Q: What does r²SCAN+rVV10 give for monoclinic F3H2Hg (No. 11)?
A: The density of states at the Fermi level with spin-orbit coupling is 0.03 per eV per atom.

Q: What does r²SCAN give for tetragonal Mg4Pd5Ta (No. 123)?
A: The density of states at the Fermi level with spin-orbit coupling is 0.37 per eV per atom.

Q: What does r²SCAN give for monoclinic PtRuV2 (No. 12)?
A: The density of states at the Fermi level with spin-orbit coupling is 0.39 per eV per atom and the cohesion energy calculated with SO coupling is 5.59 eV per atom.

Q: What does r²SCAN give for tetragonal ordered Ru2ZnSn0.5Ge0.5 (No. 123)?
A: The density of states at the Fermi level with spin-orbit coupling is 0.80 per eV per atom.

Task: estimate the r²SCAN+rVV10 result for TaNi2Se6 (C2/m).
Answer: density of states at the Fermi level with spin-orbit coupling 0.37 per eV per atom

Task: estimate the r²SCAN+rVV10 result for tetragonal CaNSnSr2 (No. 123).
Answer: density of states at the Fermi level with spin-orbit coupling 0.55 per eV per atom

Q: What does r²SCAN give for monoclinic AuPdZn4 (No. 12)?
A: The density of states at the Fermi level with spin-orbit coupling is 0.36 per eV per atom.

Q: What does r²SCAN give for Remeika phase Co4La3Sn13?
A: The density of states at the Fermi level with spin-orbit coupling is 0.34 per eV per atom.

Q: What does r²SCAN+rVV10 give for tetragonal Cu2GaTe4Zn (No. 121)?
A: The density of states at the Fermi level with spin-orbit coupling is 0.43 per eV per atom.

Q: What does r²SCAN give for orthorhombic Cu2La2Sn3 (No. 63)?
A: The density of states at the Fermi level with spin-orbit coupling is 0.24 per eV per atom.

Task: estimate the r²SCAN result for Ba3Pt3Zn2 (Cmcm).
Answer: density of states at the Fermi level with spin-orbit coupling 0.49 per eV per atom

Task: estimate the r²SCAN result for Ni2PtCu (I4/mmm).
Answer: density of states at the Fermi level with spin-orbit coupling 0.80 per eV per atom and cohesion energy calculated with SO coupling 4.61 eV per atom